DFT results

r²SCAN predicts that Si solute at the Σ9(221)[1-10] STGB in fcc Ir (on an Ir site at a distance of 0.6 Å from the grain boundary plane, 1 solute atom per 0.89 nm² of boundary) (remark: this method missed its lab check) has a segregation energy from a substitutional site in bulk Ir (negative if bound) of -0.44 eV.